Simulation summary

compound  symmetry  case  theory  remark  result
tetragonal PrOBr(001)/monoclinic BiS2(10-1) junction  -  -  r2SCAN+rVV10 with HSE06 band edges  4f levels left out; this method missed its lab check  conduction offset (film less substrate) 2.52 eV
monoclinic La2Ti2SiO9  C2/m  Ti_{Si} center, in the growth that favours it most  r2SCAN with HSE06 band edges  -  formation energy with Fermi level in mid gap 0.62 eV
Sc3Fe7Cu2  R-3m  -  r2SCAN + SOC  -  magnetic anisotropy constant -0.035 MJ/m³; magnetic anisotropy energy -0.0054 meV per magnetic atom
orthorhombic Zn2SnO4(100) [spinel (110)] on an orthorhombic BaAu2P4(001) substrate  -  -  r2SCAN+rVV10  -  work of separation 1.26 J/m²; shortest distance across 2.41 Å; interface dipole 2.19 eV
tetragonal NiIn6  P4/mmm  -  r2SCAN meta-GGA  -  energy above hull 68 meV/atom
Cu14AuGe  Amm2  197Au Mössbauer spectrum  r2SCAN meta-GGA  -  quadrupole splitting (Au) -1.35 mm/s; field gradient Vzz (Au) -11.5 ×10²¹ V/m²; field gradient's asymmetry (Au) 0.84
tetragonal Hf3ZrO8  I-42m  neutral Vac_{Zr} center, Zr-rich  r2SCAN meta-GGA  Another defect let the crystal relax to a form that is 22 meV per atom lower, so the crystal is unstable at 0 K, and these numbers are for the undistorted form  formation energy 14.59 eV
Mn2Co2NiPtGa2  P-4m2  -  r2SCAN + SOC  -  orbital moments (spins along c, Mn) 0.024 μB; orbital moments (spins along a, Mn) 0.025 μB
monoclinic hafnium titanate  P2/c  Dy_{Hf} center, in the growth that favours it most  r2SCAN with HSE06 band edges  -  formation energy with Fermi level in mid gap 0.02 eV
tetragonal Ca2RhAu  P4/mmm  gold-197 Mössbauer spectra  r2SCAN meta-GGA  -  quadrupole splitting (Au) -0.56 mm/s; field gradient Vzz (Au) -5.25 ×10²¹ V/m²; field gradient's asymmetry (Au) 0.00
orthorhombic LuMn2  Cmcm  -  r2SCAN + SOC  -  orbital moments (spins along c, Lu) -0.008 μB
monoclinic BaBe(PO4)F  Cc  -  r2SCAN meta-GGA  -  rms displacement at 298 K (P, a) 0.076 Å; rms displacement at 298 K (P, b) 0.076 Å; rms displacement at 298 K (P, c) 0.071 Å; rms displacement at 298 K (O, a) 0.099 Å; rms displacement at 298 K (O, b) 0.100 Å; rms displacement at 298 K (O, c) 0.095 Å
tetragonal C8H4CuN4NiS4  P42/mmc  at 300 K  r2SCAN+rVV10  -  lattice thermal conductivity within one 100 nm grain (c) 1.0 W/(m K)
tetragonal CaZnF4(101) with a hexagonal Pd2Si(10-10) overlayer  -  -  r2SCAN+rVV10 with HSE06 band edges  this method failed a lab check: a barrier's change between two metals on one substrate  electron barrier 2.70 eV; hole barrier 5.13 eV
monoclinic CoW2Cl10  Cc  -  HSE06 hybrid DFT  -  calculated band gap 0.39 eV
Sc3Ni2IrAl3  P-62m  -  r2SCAN meta-GGA  -  field gradient Vzz (Ir) 5.46 ×10²¹ V/m²; field gradient's asymmetry (Ir) 0.00; quadrupole coupling size (Ir) 108 MHz; highest NQR line (Ir) 53.8 MHz
tetragonal barium copper sulfur fluoride  P4/nmm  Mn_{Cu} center, in the growth that favours it most  r2SCAN with HSE06 band edges  -  formation energy with Fermi level in mid gap 1.08 eV
monoclinic Cu6Zn3Sn3Se4S8  Cm  Sb_{Sn} center, site 2a at 0.0 0 0.51  HSE06 hybrid DFT  -  transition level above valence band (+1/0) 0.45 eV; transition level below conduction band (+1/0) 0.47 eV
trigonal CsZnCrCl6  P312  -  r2SCAN + SOC  -  orbital moments (spins along [1 0 −0.01], Cr) -0.017 μB; orbital moments (spins along [120], Cr) -0.017 μB
hexagonal TiCrC  P-62m  -  r2SCAN + SOC  -  orbital moments (spins along a, Cr) -0.006 μB
orthorhombic Mg7Rh2Sn2  Immm  -  r2SCAN meta-GGA  -  bulk over shear modulus 2.72
tetragonal La2Pd3AuSi4  P-4m2  gold-197 Mössbauer spectra  r2SCAN meta-GGA  -  quadrupole splitting (Au) -0.88 mm/s; field gradient Vzz (Au) -8.30 ×10²¹ V/m²; field gradient's asymmetry (Au) 0.00
Ni6RhPt  P4/mmm  -  r2SCAN + SOC  -  magnetic anisotropy constant 2.34 MJ/m³; magnetic anisotropy energy 0.20 meV per magnetic atom; magnetic anisotropy field 7.3 T; magnetic hardness parameter 2.13; bound on the energy product 128 kJ/m³
interface of In0.3125Al0.4375Ga0.25N with GaN grown on GaN(0001)  -  -  HSE06 + SOC  -  electron barrier from the first layer into the second 0.416 eV
monoclinic Rb2Pd2NpTe4  C2/m  -  r2SCAN+rVV10  -  quadrupole coupling size (Pd) 128 MHz; highest NQR line (Pd) 34.5 MHz
rhombohedral lanthanum aluminate  R-3c  N_{O}-Mg_{Al} complex  r2SCAN meta-GGA  Mg_Al–N_O(+1) is lower with its parts further apart; Mg_Al–N_O(0) is lower with its parts further apart  metastable transition level above valence band (+1/0) 0.62 eV
rhombohedral BiInS2  R-3m  -  r2SCAN + SOC  The undoped crystal's own electrons and holes change the coefficient by 10 μV/K or more up to 10²¹ per cm³ at 300 K, up to 10²¹ at 600 K and up to 10²¹ at 900 K, and the second set's often at heavier doping and lower temperature too. Those values, of which some even have their sign reversed, hang on the overlap, and on giving electrons and holes the same relaxation time. r2SCAN can close a real gap. HSE06 gives these bands no gap  undoped Seebeck coefficient (a, 300 K) -1 μV/K
trigonal SnAs4Te7  P-3m1  electron transport  HSE06 + SOC  -  highest power factor over relaxation time (300 K) 13 ×10¹⁰ W/(m K² s)
cubic IrAs3(110)/orthorhombic SnS(100) junction  -  -  r2SCAN+rVV10 with HSE06 band edges  this method missed its lab check  conduction offset (film less substrate) 0.63 eV
tetragonal Rh2AuIn2  P4/mbm  -  r2SCAN meta-GGA  -  field gradient Vzz (Au) 16.0 ×10²¹ V/m²; field gradient's asymmetry (Au) 0.00; quadrupole coupling size (Au) 212 MHz; highest NQR line (Au) 106 MHz
tetragonal Sc4Ag3Au  P4/mmm  -  r2SCAN meta-GGA  -  field gradient Vzz (Au) -5.82 ×10²¹ V/m²; field gradient's asymmetry (Au) 0.00; quadrupole coupling size (Au) 77.0 MHz; highest NQR line (Au) 38.5 MHz
monoclinic FeVSe3  P21  -  r2SCAN+rVV10 shifted to the HSE06 gap  -  calculated onset above band gap 0.06 eV; onset of direct absorption at 10 per μm 1.59 eV; direct absorption at 589 nm 23 per μm; efficiency of an ideal solar cell 0.5 μm thick by direct absorption 30.1 %